{"compound": "trigonal VMoS3Te", "space_group": "P3m1", "system": "biaxial ε_∥ = +1.2%, (0001) plane", "method": "LDA", "remark": "doubtful: the average over energy may be far from the value at the Fermi level itself, and can even change the other way", "density of states within about 0.2 eV of the Fermi level [states/eV per atom]": 0.558, "spin polarisation near the Fermi level [%]": -10.58}